Calculated properties

r2SCAN run on monoclinic HfO2 (P21/c), La on Hf's site next to Sn on Hf's site finished: complex binding energy (positive means attraction) for La_Hf^× + Sn_Hf^× -> (La_Hf–Sn_Hf)^× = 0.41 eV, complex binding energy (positive means attraction) for La_Hf′ + Sn_Hf^× -> (La_Hf–Sn_Hf)′ = 0.18 eV, complex binding energy (positive means attraction) for La_Hf′ + Sn_Hf′′ -> (La_Hf–Sn_Hf)′′′ = -0.14 eV